DFT results

When monoclinic Li1 Na1 O6 Ru2 (C2, #5) is calculated with vdW-DF2 (remark: doubtful: it includes the strain energy of another functional's geometry), the formation energy referenced to the C2/m phases of LiRuO3 and NaRuO3 is 16.17 meV atom⁻¹.